First-principles data

Calculations on NbCo3P2 (P21/m) with r2SCAN+rVV10 yield a magnetization M of 0.00 μB per atom. Calculations on Ti3MnFe2C (Fd-3m) with r2SCAN yield a magnetization M of 0.58 μB per atom. Calculations on Co₁₂Rh₁₃H₇ (cobalt rhodium hydride) (R3̄m) with r2SCAN yield a magnetization M of 1.01 μB per atom. Calculations on Ti₂Se₅ (titanium selenide) (Cmcm) with r2SCAN+rVV10 yield a magnetization M of 0.00 μB per atom. Calculations on CrPt (C2/m) with r2SCAN yield a magnetization M of 0.00 μB per atom. Calculations on RuSiO₆ (C2) with r2SCAN+rVV10 yield a magnetization M of 0.00 μB per atom. With r2SCAN, we obtain for double perovskite ReBa₂LiO₆ a magnetization M of 0.00 μB per atom. With r2SCAN+rVV10, we obtain for Sc₂Au₃P₄ (scandium gold phosphide) (C2/m) a magnetization M of 0.00 μB per atom. With r2SCAN+rVV10, we obtain for Si₂Se₃ (P6₁22) a magnetization M of 0.00 μB per atom. Calculations on InTa2N2 (P21/c) with r2SCAN yield a magnetization M of 0.00 μB per atom. Calculations on Ca7Ni13 (P-6m2) with r2SCAN (remark: the magnetic order is undecided) yield a magnetization M of 0.09 μB per atom. Calculations on AgHgSe₂ (silver mercury selenide) (R3̄m) with r2SCAN+rVV10 yield a magnetization M of 0.00 μB per atom. Calculations on IrNiMnScY (I4/mmm) with r2SCAN yield a magnetization M of 0.00 μB per atom. With HSE06+D3, we obtain for CrRuO₅ (chromium ruthenium oxide) (C2/c) a magnetization M of 0.00 μB per atom. Calculations on Cu₂₀Be₆Si (copper beryllium silicide) (Fm3̄m) with r2SCAN yield a magnetization M of 0.00 μB per atom. With r2SCAN, we obtain for K₄BN₂Cl (Cmmm) a magnetization M of 0.00 μB per atom. With r2SCAN, we obtain for vanadyl phosphate (VPO₅) (P6₃/m) a magnetization M of 0.00 μB per atom. With r2SCAN+rVV10, we obtain for AlGeBi (P2/m) a magnetization M of 0.00 μB per atom. With r2SCAN, we obtain for TiV5GaAl (Cmmm) a magnetization M of 0.00 μB per atom. Calculations on CoAgSnGe₂ (cobalt silver tin germanide) (P2/c) with r2SCAN yield a magnetization M of 0.00 μB per atom. Calculations on LiMnVF₇ (lithium manganese vanadium fluoride) (Cc) with r2SCAN+U yield a magnetization M of 0.00 μB per atom. With r2SCAN+rVV10, we obtain for zinc blende gallium bismuthide a magnetization M of 0.00 μB per atom. With r2SCAN, we obtain for the Os-Ta-Al compound Os₂TaAl (Fm3̄m) a magnetization M of 0.00 μB per atom. Calculations on cesium perchlorate (CsClO₄) (P4/nmm) with r2SCAN yield a magnetization M of 0.00 μB per atom.